First-principles data

Within RPBE on rescaled r2SCAN geometries, the Ru–Ru solute pair (both atoms on Al lattice sites) in Al in Fm3̄m (108-site cell, d_pair = 3.12 Å, site-to-site distance 2.82 Å, 4 host neighbors in common) (remark: the same calculation in r2SCAN missed its lab check on indium's pairs in Cu and Ag; the interaction reaches far, so further shells and periodic images may matter; may not be converged with the k-mesh) is found to have a binding energy (positive if they attract) of 0.065 eV. Within rev-vdW-DF2, Ti(CH₃) on the Al(CH₃)-modified Al₃Ti(110) slab (aluminum termination, initial Al(CH₃) surface density 5.7 per nm²) (slab cell with a surface area of 1.4 nm²) (remark: the layer has a lower arrangement that the search missed; the search may have missed a lower arrangement of the layer) is found to have a shortest bond from adsorbate Ti to surface Ti of 2.67 Å, a shortest bond from adsorbate Ti to surface Al of 2.75 Å, a shortest bond from adsorbate C to surface Al of 2.16 Å, a Ti-C bond length within the adsorbate of 2.28 Å and a longest C-H bond length within the adsorbate of 1.12 Å. Si on Hf's site next to Ti on Hf's site in HfO2 in Pca21 (in its lowest form at each charge) was studied in HSE06 hybrid DFT (remark: the supercell may bias an open shell's anisotropy; not checked against measurements), where its change in formation energy at a hydrostatic volume change of -1.5% (charge -1, Fermi level at the valence band top) equals -105 meV, its change in formation energy at a hydrostatic volume change of +1.5% (charge -1, Fermi level at the valence band top) equals 83 meV, its change in formation energy at -2% biaxial strain in the (001) plane (charge -1, Fermi level at the valence band top) equals -183 meV, its change in formation energy at +2% biaxial strain in the (001) plane (charge -1, Fermi level at the valence band top) equals -113 meV, its change in formation energy at -1% strain under uniaxial stress along [100] (charge -1, Fermi level at the valence band top) equals 58 meV and its change in formation energy at +1% strain under uniaxial stress along [100] (charge -1, Fermi level at the valence band top) equals -84 meV. the splitting of adsorbed CO into adsorbed carbon and oxygen atoms on the molybdenum (110) surface already carrying 10.7 fluorine atoms per square nanometer (slab cell with a surface area of 1.12 nm²) was studied in harmonic transition-state theory on rev-vdW-DF2 (remark: this method missed its lab check on clean surfaces' barriers; the layer rearranges into a higher form than its reference, and a lower one may exist; the layer has a lower arrangement that the search missed), where its log10 of the forward rate constant in s⁻¹ (200 °C) equals 0.5, its log10 of the forward rate constant in s⁻¹ (300 °C) equals 2.4 and its log10 of the forward rate constant in s⁻¹ (400 °C) equals 3.8. the reaction Mo((CH3)3CN)2(N(CH3)2)2* → Mo(CH3C(CH2)(CH3)N)((CH3)3CN)(N(CH3)2)2* + H* on Si-terminated tetragonal MoSi2(112) precovered with 4.8 Cl per nm² (slab cell with a surface area of 1.65 nm²) was studied in harmonic transition-state theory on optB88-vdW//rev-vdW-DF2 (remark: the same calculation in rev-vdW-DF2 missed its lab check on clean surfaces' barriers; the surface itself rearranges; the layer rearranges into a higher form than its reference, and a lower one may exist; may be too fast, as any rise to the separated fragments isn't counted), where its log10 of the forward rate constant in s⁻¹ (200 °C) equals -7.3, its log10 of the forward rate constant in s⁻¹ (300 °C) equals -3.7, its log10 of the forward rate constant in s⁻¹ (400 °C) equals -1.2 and its log10 of the reaction probability per collision from the gas (300 °C, if the layer doesn't block it) equals -13.0. As on C's site next to interstitial C in C in Fd-3m (charge +2, spin 1/2, about Cs symmetry, nucleus: C with 4 C at 1.35 to 1.55 Å, 2.3 Å from the atom with the most spin) was studied in r2SCAN on HSE06 geometries (remark: in a test radical the isotropic part was over 25% off the all-electron value), where its isotropic ¹³C hyperfine coupling a equals 37.6 MHz and its axial ¹³C hyperfine coupling b (A∥ = a + 2b) equals 3.63 MHz. Within ωB97M-V/C-PCM//B3LYP-D4, H₃PO₄-induced splitting of ScF₂(H₂O)-NHSc(OH)₂(H₂O) (ScN model cluster) at its Sc–N bond under aqueous conditions (1 M etchant, 3 more waters treated explicitly, bond from the metal to the incoming group forms first) (remark: this method missed its lab check; includes the metal's uptake of water; the metal may hold too few waters; forms with a further bridge, which can be much lower, were left out) is found to have a Gibbs energy of the reactant complex relative to the separated reactants (25 °C) of -131.5 kJ/mol, a Gibbs energy of the first transition state relative to the separated reactants (Sc-O forms, 25 °C) of -126.1 kJ/mol, a Gibbs energy of the intermediate relative to the separated reactants (with the bond whole and a new group other than water on the metal, 25 °C) of -175.2 kJ/mol, a Gibbs energy of the second transition state relative to the separated reactants (Sc-N breaks and H transfer, 25 °C) of -108.8 kJ/mol and a Gibbs energy of the product complex relative to the separated reactants (25 °C) of -213.6 kJ/mol. An N atom (bonded to 6 Ti at 2.05 to 2.20 Å; bonded to the added Ti; in the electrode's outer plane) at Ti on Hf's site (2.1 Å into the amorphous HfO2 from the electrode's outer plane) in a stack of metal-insulator-metal stack (amorphous HfO₂, TiN(001) electrodes) was studied in r2SCAN meta-GGA (remark: one small model of the interface; the stack has a lower, rebuilt form), where its Bader charge of N (ground state) equals -1.85 e. The Au interstitial in HfZrO₄ in P2₁ (alloy with an ordered atomic arrangement) was studied in HSE06 hybrid DFT, where its distance from the Au atom to its nearest neighbour, O (charge +4) equals 1.94 Å, its distance from the Au atom to its nearest neighbour, O (charge +3) equals 1.94 Å, its distance from the Au atom to its nearest neighbour, O (charge +1) equals 2.09 Å and its distance from the Au atom to its nearest neighbour, O (charge -1) equals 2.42 Å. The reaction Zn(dmae)* + F* + Hdmae(g) → Zn(dmae)2* + HF(g) (dmae = 2-dimethylaminoethoxide) at a top Zn atom (originally bonded to 5 F) on ZnF₂(110) (1.65 nm² slab cell) was studied in ωB97M-V//r2SCAN+rVV10 (remark: not checked against measurements; a state may be metastable), where its reaction energy of the ligand's uptake equals -0.67 eV. Within r2SCAN+rVV10, Ti at the CSL interface of Ru(0001) with two graphene layers (one solute per 0.82 nm² of interface, 13:16 surface-cell match, rotation angle 13.9°, graphene under -1% and -1% in-plane strain) (remark: not checked against measurements; an idealized interface, with no sites tried inside the graphene) is found to have a free-surface segregation energy from a substitutional site in bulk Ru (negative if bound) (solute on the Ru fracture surface) of -0.49 eV. Within r2SCAN+rVV10, N₂O adsorbed on hydroxylated rutile SnO₂(110), with 4.7 terminal OH and 4.7 bridging OH per nm² (coverage 0.78 × 10¹⁴ cm⁻², molecular state) (remark: not checked against measurements; depends on the slab's thickness) is found to have an adsorption energy (negative if bound) of -0.29 eV. The vacancy-Be pair (V(Al)–Be(Al)) in wurtzite AlN (charge -1, spin 3/2, about Cs symmetry, nucleus: Al with 4 N at 1.87 to 1.91 Å, 1.87 Å from the atom with the most spin, mean of 2 alike) was studied in DD-PBE0 on HSE06 geometries (remark: a state with opposed spins is lower; the ground state is unsure; the isotropic part lacks core polarization), where its isotropic ²⁷Al hyperfine coupling a equals -10.2 MHz and its axial ²⁷Al hyperfine coupling b (A∥ = a + 2b) equals 0.31 MHz. antipolar orthorhombic (Pbca) Hf0.5Zr0.5O2 with La on 3.12% of the cation sites and P on 3.12% of the cation sites (stress-free, one quasi-random Hf15Zr15LaPO64 cell) was studied in r2SCAN+rVV10 (remark: not checked against measurements), where its energy relative to the polar Pca21 phase equals 7.0 meV per formula unit. the elementary step CH₂OH* → CHOH* + H* on the Si-terminated (210) surface of HfSi (cell with b < c < a) was studied in optB88-vdW//rev-vdW-DF2 (remark: not checked against measurements), where its reaction energy (each species adsorbed separately) equals 0.00 eV. the third transition state in the aqueous cleavage of the Y-O bond of YF2(H2O)-OY(OH)2(H2O) (a cluster model of Y2O3) by F⁻ (3 further explicit waters, etchant at 1 mol/L, a path on which the metal first binds the new group; at this point: Y-O breaks) was studied in B3LYP-D4/C-PCM, where its magnitude of the imaginary frequency equals 73 cm-1.